Computed values

With GGA-PBEsol, we obtain for GeSn3Te4 [R3m, rhombohedral] a mass density of 6.430 g cm⁻³, a mean nearest-neighbour distance of 2.958 angstrom, a cell length a of 8.783 angstrom, a c of 10.89 angstrom, an average distance between Ge and its 6 nearest neighbours of 3.130 angstrom and an average distance between Sn and its 6 nearest neighbours of 3.121 angstrom. Calculations on Ba4GeIn2Mg2Si3 [Fmm2, orthorhombic] with GGA-PBEsol yield a mass density of 4.575 g cm⁻³, a mean nearest-neighbour distance of 2.942 angstrom, a cell length a of 9.142 angstrom, a b-axis lattice constant of 9.878 angstrom, a c of 15.83 angstrom and an average distance between Ge and its 3 nearest neighbours of 2.688 angstrom. Calculations on CaO6PbZr2 [I-42m, tetragonal] with r²SCAN yield a mass density of 6.397 g cm⁻³, a mean nearest-neighbour distance of 2.186 angstrom, a cell length a of 5.716 angstrom, a c of 8.352 angstrom and an average distance between Zr and its 6 nearest neighbours of 2.094 angstrom. With GGA-PBEsol, we obtain for AgGeKO3 [C2/c, monoclinic] a mass density of 4.857 g cm⁻³, a mean nearest-neighbour distance of 1.979 angstrom, a cell length a of 6.174 angstrom, a b-axis lattice constant of 11.25 angstrom, a c of 5.296 angstrom and a conventional unit cell angle β of 95.75 degrees. Calculations on C2Ge3 [Cm, monoclinic] with LDA yield a mass density of 5.978 g cm⁻³, a mean nearest-neighbour distance of 1.908 angstrom, a cell length a of 17.25 angstrom, a b-axis lattice constant of 3.283 angstrom, a c of 4.926 angstrom and a conventional unit cell angle β of 105.5 degrees. Calculations on Na3MnCAsO7 [P21/m] with GGA-PBEsol yield a mass density of 3.282 g cm⁻³, a mean nearest-neighbour distance of 1.756 angstrom, a cell length a of 5.170 angstrom, a b-axis lattice constant of 6.912 angstrom, a c of 9.143 angstrom and a conventional unit cell angle β of 90.38 degrees. With GGA-PBEsol, we obtain for K2LiNaO12Ta4 [Amm2, orthorhombic] a mass density of 6.799 g cm⁻³, a mean nearest-neighbour distance of 2.063 angstrom, a cell length a of 7.917 angstrom, a b-axis lattice constant of 7.923 angstrom, a c of 7.973 angstrom and an average distance between Li and its 4 nearest neighbours of 2.062 angstrom. Calculations on AlGaO5Si [Pc, monoclinic] with GGA-PBE yield a mass density of 3.668 g cm⁻³, a mean nearest-neighbour distance of 1.726 angstrom, a cell length a of 5.715 angstrom, a b-axis lattice constant of 8.004 angstrom, a c of 9.915 angstrom and a conventional unit cell angle β of 125.1 degrees. Calculations on CdMgO6Sn2 [R3, rhombohedral] with r²SCAN yield a mass density of 6.441 g cm⁻³, a mean nearest-neighbour distance of 2.068 angstrom, a cell length a of 5.394 angstrom, a c of 14.43 angstrom, an average distance between Cd and its 6 nearest neighbours of 2.346 angstrom and an average distance between Mg and its 6 nearest neighbours of 2.140 angstrom. Calculations on GaInSe4Tl2 [I-42m, tetragonal] with r²SCAN yield a mass density of 6.785 g cm⁻³, a mean nearest-neighbour distance of 2.692 angstrom, an average distance between In and its 4 nearest neighbours of 2.617 angstrom and an average distance between Ga and its 4 nearest neighbours of 2.445 angstrom. Calculations on Cd3S2Te2Zn [Cmm2, orthorhombic] with GGA-PBEsol yield a mass density of 5.418 g cm⁻³, a mean nearest-neighbour distance of 2.508 angstrom, a cell length a of 8.514 angstrom, a b-axis lattice constant of 8.633 angstrom, a c of 6.021 angstrom and an average distance between Te and its 4 nearest neighbours of 2.731 angstrom. Calculations on InGa3Te2SeS [Cm] with r²SCAN+D3(BJ) yield a mass density of 5.106 g cm⁻³, a mean nearest-neighbour distance of 2.505 angstrom, a cell length a of 16.88 angstrom, a b-axis lattice constant of 3.936 angstrom, a c of 6.822 angstrom and a conventional unit cell angle β of 97.97 degrees.